First-principles data

Calculations on Bi_Sb⁰ (site 2 of 2) in Bi4Sb2SeTe8 [P3m1] (45-atom supercell, referenced to the pure elements) with rVV10 yield a formation energy of -0.28 eV. With PBEsol, we obtain for Va_V⁰ (site 4 of 4) in V15Ru [Pm-3m] (Ru-rich limit, 32-atom supercell) a formation energy of 2.73 eV. Calculations on a neutral Ge vacancy (3-fold site) in SnGe6S3Te4 [Cm] (28-atom cell, from the pure elements) with WC (remark: doubtful: it includes the strain energy of another functional's geometry) yield a formation energy of 0.54 eV. With PBEsol, we obtain for a neutral S-on-Pb antisite in PbCdSnS3 [P3m1] (24-atom cell, from the pure elements) a formation energy of 1.70 eV. Calculations on Va_Ge⁰ in GeSeTe [C2] (36-atom supercell, referenced to the pure elements) with HSE06 (remark: doubtful: it includes the strain energy of another functional's geometry) yield a formation energy of 1.76 eV. Calculations on Va_Se⁰ (next to 1 Cd, 2 Hg and 1 Zn) in CdHgZn2Se4 [Pm] (32-atom supercell, referenced to the pure elements) with PBEsol yield a formation energy of 1.24 eV. With SevenNet-0 (machine-learned potential), we obtain for Va_Fe⁰ (site 1 of 3) in Fe7Co [I4/mmm] (Co-rich limit, 32-atom supercell) a formation energy of 1.13 eV. Calculations on a neutral Fe vacancy in FeCoHfSi2 [I-4m2] (25-atom cell, from the pure elements) with PBEsol yield a formation energy of 1.09 eV. With PBEsol, we obtain for N_i⁰ in Cu6Zn5Ge [P2/m] (24-atom supercell, referenced to the pure elements) a formation energy of 2.06 eV. Calculations on a neutral Al interstitial in LaInAl [P31m] (27-atom cell, from the pure elements) with HSE06 (remark: doubtful: it includes the strain energy of another functional's geometry) yield a formation energy of -0.76 eV. Calculations on Sc_Sr⁰ in Sr2ScRuO6 [C2/m] (30-atom supercell, referenced to the pure elements) with r²SCAN+D3(BJ) (remark: not the ground state) yield a formation energy of -0.23 eV. Calculations on a neutral Ga vacancy (site 2 of 6) in Ga8As3Sb5 [Amm2] (32-atom cell, from the pure elements) with SG4 (remark: doubtful: it includes the strain energy of another functional's geometry) yield a formation energy of 2.19 eV.